* Cd5Hg2Se7 in P1, neutral Cd vacancy (site 2 of 5), 28-atom cell, from the pure elements: r2SCAN+D4 formation enthalpy 3.58 eV
* NiCoY2B2N2 in P-4m2, tetragonal, neutral V_Y defect, 32-site supercell, all Δμ = 0 relative to the elemental phases: DFT (PBEsol) formation enthalpy 4.94 eV
* ordered BiSbSe0.5Te2.5 in C2/m, monoclinic, neutral Sb_Te defect (next to 3 Bi), 40-site supercell, all Δμ = 0 relative to the elemental phases: PBEsol+D3(BJ) (remark: doubtful: it includes the strain energy of another functional's geometry) formation enthalpy 1.01 eV
* Hf2Ta2C3 in R3m, neutral Ta vacancy (3-fold site), 28-atom cell, from the pure elements: r2SCAN meta-GGA formation enthalpy 4.37 eV
* Al3Pt4Sr2Si in C222, orthorhombic, neutral Si_Al defect (4-fold site), 30-site supercell, all Δμ = 0 relative to the elemental phases: r2SCAN meta-GGA (remark: doubtful: it includes the strain energy of another functional's geometry) formation enthalpy 0.30 eV
* Al3PtLa2 in R-3m, rhombohedral, neutral N_i defect, 24-site supercell, all Δμ = 0 relative to the elemental phases: PET-MAD-S 1.6 (machine-learned potential) formation enthalpy -1.14 eV
* ordered Sc0.5In0.25Al0.25N in Cmmm, orthorhombic, neutral Al_In defect, 48-site supercell, all Δμ = 0 relative to the elemental phases: HSE06 hybrid DFT (remark: doubtful: it includes the strain energy of another functional's geometry) formation enthalpy -2.50 eV
* Ag3AsO4 in P-1, triclinic, neutral Ag_i defect, 32-site supercell, all Δμ = 0 relative to the elemental phases: AM05 (remark: doubtful: it includes the strain energy of another functional's geometry) formation enthalpy 1.21 eV